With LAK on r²SCAN geometries, we obtain for an O atom (bonded to 1 In, 1 Ga and 1 Zn; 3.67 Å from the defect) at interstitial H (charge -1; as a hydroxyl; nearest metals Ga at 2.4 Å, Zn at 2.6 Å, In at 2.8 Å, Zn at 3.3 Å and Zn at 3.4 Å) in InGaZnO4 in a low-density amorphous state at 4.75 g/cm³ (remark: such values missed their lab check; a learned potential made the glass; metals trap two of the electrons, and in HSE06 such forms are almost never as stable as charge +1; includes a lasting rearrangement of the glass) a ¹⁷O C_Q of 4.18 MHz.